Calculated properties

Within PBEsol (partly with r2SCAN force constants) + T-matrix and Boltzmann transport, a substitutional Ir impurity at the C site in 3C-SiC (q = +1, defect density 1×10²⁰ cm⁻³, RTA at 300 K, without phonon-carrier scattering) (remark: the same calculation in r2SCAN missed its lab check on dopants that give free carriers; the defect's scattering is probably a little low; from a small supercell, whose images affect the defect strongly) is found to have a frequency up to which the spectral thermal conductivity integrates to 50% of κ_lat of 5.8 THz and a phonon mean free path (MFP) at which cumulative κ reaches 50% of the total of 140 nm.